Simulation summary

compound, case, theory, remark, result
acid-hydrolytic rupture of the Si–N linkage of Si(NH₂)₂F-NHSiH₃ (a molecular model of silicon nitride) by H₃O⁺ in aqueous media, "6 additional explicit H₂O, etchant at 1 mol L⁻¹, associative reaction path", ωB97M-V/SMD//B3LYP-D4, "this method missed its lab check; the change with temperature is unreliable; probably overstates the barrier, as another protonated group would leave first; ωB97M-V's Si-N barriers are far below those from measured etch rates", "effective activation Gibbs energy at 80 °C (maximum rise above the lowest preceding minimum, reactants included) 34.3 kJ/mol; common logarithm of the transition-state theory (TST) rate per bond per second in 1 molar etchant at 80 °C 7.8; effective activation Gibbs energy at 160 °C (maximum rise above the lowest preceding minimum, reactants included) 38.7 kJ/mol; common logarithm of the transition-state theory (TST) rate per bond per second in 1 molar etchant at 160 °C 8.3"
Si–N bond cleavage by aqueous OH⁻ in the silicon nitride cluster model SiF₃-NHSi(OH)₃, "3 additional explicit H₂O, etchant at 1 mol L⁻¹, associative reaction path", ωB97M-V/SMD//B3LYP-D4, this method missed its lab check; the change with temperature is unreliable; ωB97M-V's Si-N barriers are far below those from measured etch rates, "effective activation Gibbs energy at 80 °C (maximum rise above the lowest preceding minimum, reactants included) 68.1 kJ/mol; common logarithm of the transition-state theory (TST) rate per bond per second in 1 molar etchant at 80 °C 2.8"
the aqueous cleavage of the Si-O bond of Si(OSiH3)(OH)2-OSiH3 (a cluster model of SiO2) by water (helped by F⁻), "3 further explicit waters, etchant at 1 mol/L, associative path", ωB97M-V/SMD//B3LYP-D4, this method missed its lab check; the change with temperature is unreliable, "effective activation Gibbs energy at 80 °C (maximum rise above the lowest preceding minimum, reactants included) 81.7 kJ/mol; common logarithm of the transition-state theory (TST) rate per bond per second in 1 molar etchant at 80 °C 0.8"
reaction of the SiO₂ model cluster Si(OH)₂F-OSiH₃ with two molecules of HF in water that breaks the Si–O bond, "3 additional explicit water molecules, 1 M preassociated etchant, associative pathway", ωB97M-V/SMD//B3LYP-D4, this method missed its lab check; the change with temperature is unreliable, "effective activation Gibbs energy at 80 °C (maximum rise above the lowest preceding minimum, reactants included) 58.4 kJ/mol; log10 of the Eyring rate constant per bond (s⁻¹) at 80 °C and 1 M preassociated etchant 4.2"
HCl-mediated Ge–O cleavage of Ge(OH)₃-OSi(OH)₃ in water (cluster model for the oxide of SiGe), "3 additional explicit water molecules, 1 M preassociated etchant, associative pathway", ωB97M-V/SMD//B3LYP-D4, this method missed its lab check; the change with temperature is unreliable, "effective activation Gibbs energy at 80 °C (maximum rise above the lowest preceding minimum, reactants included) 33.4 kJ/mol; log10 of the Eyring rate constant per bond (s⁻¹) at 80 °C and 1 M preassociated etchant 7.9"
oxidative attack of the aqueous HO₂⁻ ion on the Ge–Si bond of Ge(OSiH₃)₂(SiH₃)-SiH₃ (a model cluster for SiGe covered by its native oxide), "1 M etchant, +3 explicit H2O, multi-step oxidation", ωB97M-V/SMD//B3LYP-D4, this method missed its lab check; the change with temperature is unreliable; ωB97M-V's barriers for Ge and SiGe are far above those from measured etch rates, "effective activation Gibbs energy at 80 °C (maximum rise above the lowest preceding minimum, reactants included) 38.4 kJ/mol; common logarithm of the transition-state theory (TST) rate per bond per second in 1 molar etchant at 80 °C 7.2"
Sn–N bond breaking by acid (H₃O⁺) hydrolysis at an oxidized tin nitride surface in water (cluster model: Sn(OH)₃-NHSn(OH)₃), "3 more waters included explicitly, 1 mol dm⁻³ etchant, proceeds by hydrolysis", ωB97M-V/SMD//B3LYP-D4, "this method missed its lab check; the change with temperature is unreliable; rough, as its top isn't a saddle; the metal has fewer neighbors than in many solids, so may react far more easily than its film; the metal may hold too few waters; ωB97M-V's barriers on metals are below measured ones; forms with a further bridge, which can be much lower, were left out", "effective activation Gibbs energy at 80 °C (maximum rise above the lowest preceding minimum, reactants included) 54.4 kJ/mol; common logarithm of the transition-state theory (TST) rate per bond per second in 1 molar etchant at 80 °C 4.8; effective activation Gibbs energy at 160 °C (maximum rise above the lowest preceding minimum, reactants included) 54.1 kJ/mol; common logarithm of the transition-state theory (TST) rate per bond per second in 1 molar etchant at 160 °C 6.4"
aqueous cleavage of the Al-N bond of [Al(OH)3-NH2]⁻ (a cluster model of AlN in an alkali) by acid hydrolysis with H3O⁺, "3 more waters included explicitly, 1 mol dm⁻³ etchant, proceeds by hydrolysis", ωB97M-V/SMD//B3LYP-D4, "this method missed its lab check; the change with temperature is unreliable; the metal has fewer neighbors than in many solids, so may react far more easily than its film; the metal may hold too few waters; ωB97M-V's barriers on metals are below measured ones", "effective activation Gibbs energy at 80 °C (maximum rise above the lowest preceding minimum, reactants included) 28.1 kJ/mol; common logarithm of the transition-state theory (TST) rate per bond per second in 1 molar etchant at 80 °C 8.7; effective activation Gibbs energy at 160 °C (maximum rise above the lowest preceding minimum, reactants included) 26.9 kJ/mol; common logarithm of the transition-state theory (TST) rate per bond per second in 1 molar etchant at 160 °C 9.7"
acid-hydrolytic rupture of the Si–N linkage of Si(NH₂)(OH)₂-NH₂ (a molecular model of silicon nitride) by H₃O⁺ in aqueous media, "3 additional explicit H₂O, etchant at 1 mol L⁻¹, associative reaction path", ωB97M-V/SMD//B3LYP-D4, this method missed its lab check; the change with temperature is unreliable; ωB97M-V's Si-N barriers are far below those from measured etch rates, "effective activation Gibbs energy at 80 °C (maximum rise above the lowest preceding minimum, reactants included) 28.4 kJ/mol; common logarithm of the transition-state theory (TST) rate per bond per second in 1 molar etchant at 80 °C 8.7; effective activation Gibbs energy at 160 °C (maximum rise above the lowest preceding minimum, reactants included) 28.3 kJ/mol; common logarithm of the transition-state theory (TST) rate per bond per second in 1 molar etchant at 160 °C 9.5"
HCl-mediated Ge–O cleavage of Ge(OH)₂F-OSiH₃ in water (cluster model for the oxide of SiGe), "3 additional explicit water molecules, 1 M preassociated etchant, associative pathway", ωB97M-V/SMD//B3LYP-D4, this method missed its lab check; the change with temperature is unreliable, "effective activation Gibbs energy at 80 °C (maximum rise above the lowest preceding minimum, reactants included) 36.3 kJ/mol; log10 of the Eyring rate constant per bond (s⁻¹) at 80 °C and 1 M preassociated etchant 7.5"
F⁻-assisted Si–O hydrolysis step in the aqueous etching of SiO₂ (modeled by the Si(OH)₂F-OSi(OH)₃ cluster), "3 additional explicit H₂O, etchant at 1 mol L⁻¹, associative reaction path", ωB97M-V/SMD//B3LYP-D4, this method missed its lab check; the change with temperature is unreliable, "effective activation Gibbs energy at 80 °C (maximum rise above the lowest preceding minimum, reactants included) 57.3 kJ/mol; common logarithm of the transition-state theory (TST) rate per bond per second in 1 molar etchant at 80 °C 4.4"
cleavage of the Si–O bond by aqueous F⁻ in the Si(OH)₃-OSi(OH)₃ cluster model of SiO₂, "4 additional explicit H₂O, etchant at 1 mol L⁻¹, associative reaction path", ωB97M-V/SMD//B3LYP-D4, this method missed its lab check; the change with temperature is unreliable, "effective activation Gibbs energy at 80 °C (maximum rise above the lowest preceding minimum, reactants included) 59.0 kJ/mol; common logarithm of the transition-state theory (TST) rate per bond per second in 1 molar etchant at 80 °C 4.1"
"cleavage of the Si–C bond in Si(CH₃)₂(OH)-CH₃, a molecular model of low-k organosilicate glass, by the OH⁻ ion in water", "3 additional explicit water molecules, 1 M etchant, direct pathway without adduct formation", ωB97M-V/SMD//B3LYP-D4, "this method missed its lab check; the change with temperature is unreliable; B3LYP-D4 and ωB97M-V disagree, so the saddle may be misplaced", "effective activation Gibbs energy at 80 °C (maximum rise above the lowest preceding minimum, reactants included) 154.0 kJ/mol; common logarithm of the transition-state theory (TST) rate per bond per second in 1 molar etchant at 80 °C -9.9"
Sn–O bond cleavage in Sn(OH)₃-OSn(OH)₃ (a cluster model of SnO₂) by NH₃ in aqueous solution, "3 additional explicit waters, etchant concentration 1 mol/L, via initial coordination of the entering group to the metal", ωB97M-V/SMD//B3LYP-D4, "this method missed its lab check; the change with temperature is unreliable; the metal has fewer neighbors than in many solids, so may react far more easily than its film; the metal may hold too few waters; ωB97M-V's barriers on metals are below measured ones; forms with a further bridge, which can be much lower, were left out", "effective activation Gibbs energy at 80 °C (maximum rise above the lowest preceding minimum, reactants included) 56.6 kJ/mol; common logarithm of the transition-state theory (TST) rate per bond per second in 1 molar etchant at 80 °C 4.5"
"breaking of the Si-O bond in a cluster model of SiO₂, Si(OH)₂F-OSiH₃, on reaction with OH⁻ in the aqueous phase", "1 further explicit water, etchant at 1 mol/L, associative path", ωB97M-V/SMD//B3LYP-D4, "this method missed its lab check; the change with temperature is unreliable; with so few waters the separated reactants lie too high, so the etchant seems too reactive", "effective activation Gibbs energy at 80 °C (maximum rise above the lowest preceding minimum, reactants included) 49.6 kJ/mol; common logarithm of the transition-state theory (TST) rate per bond per second in 1 molar etchant at 80 °C 5.5"
the aqueous cleavage of the Si-N bond of Si(OH)3-NH2 (a cluster model of silicon nitride) by water (helped by acetic acid), "3 further explicit waters, etchant at 1 mol/L, associative path", ωB97M-V/SMD//B3LYP-D4, this method missed its lab check; the change with temperature is unreliable; ωB97M-V's Si-N barriers are far below those from measured etch rates, "effective activation Gibbs energy at 80 °C (maximum rise above the lowest preceding minimum, reactants included) 28.3 kJ/mol; common logarithm of the transition-state theory (TST) rate per bond per second in 1 molar etchant at 80 °C 8.7"
Si–N bond scission by water in the aqueous phase for silicon oxynitride modeled as the Si(OSiH₃)₂(NH₂)-NHSiH₃ cluster, "associative pathway in pure water, 3 extra explicit H2O", ωB97M-V/SMD//B3LYP-D4, this method missed its lab check; the change with temperature is unreliable; ωB97M-V's Si-N barriers are far below those from measured etch rates, "effective activation Gibbs energy at 80 °C (maximum rise above the lowest preceding minimum, reactants included) 99.0 kJ/mol; per-bond log10 TST rate (rate in s⁻¹) in water alone at T = 80 °C -1.8; effective activation Gibbs energy at 160 °C (maximum rise above the lowest preceding minimum, reactants included) 116.8 kJ/mol; per-bond log10 TST rate (rate in s⁻¹) in water alone at T = 160 °C -1.1"
Ga–As bond cleavage in Ga(OH)₂(H₂O)-AsH₂ (a cluster model of GaAs) by H₂SO₄ in aqueous solution, "microsolvated by 3 additional H2O, c(preassociated etchant) = 1 mol/L, entering ligand first adds to the metal center", ωB97M-V/SMD//B3LYP-D4, "this method missed its lab check; the change with temperature is unreliable; the metal has fewer neighbors than in many solids, so may react far more easily than its film; the metal may hold too few waters; ωB97M-V's barriers on metals are below measured ones", "Gibbs free energy barrier at 80 °C (largest rise from the reactants or any preceding minimum, including off-path minima) 72.1 kJ/mol; log10 of the Eyring rate constant per bond (s⁻¹) at 80 °C and 1 M preassociated etchant 2.2; Gibbs free energy barrier at 160 °C (largest rise from the reactants or any preceding minimum, including off-path minima) 73.3 kJ/mol; log10 of the Eyring rate constant per bond (s⁻¹) at 160 °C and 1 M preassociated etchant 4.1"
cleavage of the Si–O bond by aqueous F⁻ in the Si(OH)₃-OSiH₃ cluster model of SiO₂, "3 additional explicit H₂O, etchant at 1 mol L⁻¹, associative reaction path", ωB97M-V/SMD//B3LYP-D4, this method missed its lab check; the change with temperature is unreliable, "effective activation Gibbs energy at 80 °C (maximum rise above the lowest preceding minimum, reactants included) 69.4 kJ/mol; common logarithm of the transition-state theory (TST) rate per bond per second in 1 molar etchant at 80 °C 2.6"
the aqueous cleavage of the Si-N bond of Si(OH)2F-NHSiH3 (a cluster model of silicon nitride) by OH⁻, "3 further explicit waters, etchant at 1 mol/L, associative path", ωB97M-V/SMD//B3LYP-D4, this method missed its lab check; the change with temperature is unreliable; ωB97M-V's Si-N barriers are far below those from measured etch rates, "effective activation Gibbs energy at 80 °C (maximum rise above the lowest preceding minimum, reactants included) 51.3 kJ/mol; common logarithm of the transition-state theory (TST) rate per bond per second in 1 molar etchant at 80 °C 5.3"
HF₂⁻-induced Si–Si cleavage of SiH₂(OH)-Si(SiH₃)₃ in water (cluster model for Si), "3 additional explicit H₂O, etchant at 1 mol L⁻¹, associative reaction path", ωB97M-V/SMD//B3LYP-D4, this method missed its lab check; the change with temperature is unreliable, "effective activation Gibbs energy at 80 °C (maximum rise above the lowest preceding minimum, reactants included) 54.7 kJ/mol; common logarithm of the transition-state theory (TST) rate per bond per second in 1 molar etchant at 80 °C 4.8"
Si-N bond breaking by H₃PO₄(aq) in a cluster model of polysilazane or H-rich silicon nitride (SiH₃-NHSiH₃), "3 additional explicit water molecules, 1 M etchant, direct pathway without adduct formation", ωB97M-V/SMD//B3LYP-D4, this method missed its lab check; the change with temperature is unreliable; ωB97M-V's Si-N barriers are far below those from measured etch rates, "effective activation Gibbs energy at 80 °C (maximum rise above the lowest preceding minimum, reactants included) 66.3 kJ/mol; common logarithm of the transition-state theory (TST) rate per bond per second in 1 molar etchant at 80 °C 3.1; effective activation Gibbs energy at 160 °C (maximum rise above the lowest preceding minimum, reactants included) 82.5 kJ/mol; common logarithm of the transition-state theory (TST) rate per bond per second in 1 molar etchant at 160 °C 3.0"
aqueous cleavage of the In-O bond of In(OH)2(H2O)-OSi(OH)3 (a cluster model of a silicate of In) by acid hydrolysis with H3O⁺, "3 more waters included explicitly, 1 mol dm⁻³ etchant, proceeds by hydrolysis", ωB97M-V/SMD//B3LYP-D4, "this method missed its lab check; the change with temperature is unreliable; the metal has fewer neighbors than in many solids, so may react far more easily than its film; the metal may hold too few waters; ωB97M-V's barriers on metals are below measured ones; forms with a further bridge, which can be much lower, were left out", "effective activation Gibbs energy at 80 °C (maximum rise above the lowest preceding minimum, reactants included) 43.3 kJ/mol; common logarithm of the transition-state theory (TST) rate per bond per second in 1 molar etchant at 80 °C 6.5; effective activation Gibbs energy at 160 °C (maximum rise above the lowest preceding minimum, reactants included) 45.2 kJ/mol; common logarithm of the transition-state theory (TST) rate per bond per second in 1 molar etchant at 160 °C 7.5"
aqueous etch step in which water breaks the Si-H bond of SiGe (modeled as the cluster Si(GeH₃)₂(OH)-H), "associative pathway in pure water, 3 extra explicit H2O", ωB97M-V/SMD//B3LYP-D4, this method missed its lab check; the change with temperature is unreliable, "effective activation Gibbs energy at 80 °C (maximum rise above the lowest preceding minimum, reactants included) 112.2 kJ/mol; per-bond log10 TST rate (rate in s⁻¹) in water alone at T = 80 °C -3.7; effective activation Gibbs energy at 160 °C (maximum rise above the lowest preceding minimum, reactants included) 125.6 kJ/mol; per-bond log10 TST rate (rate in s⁻¹) in water alone at T = 160 °C -2.2"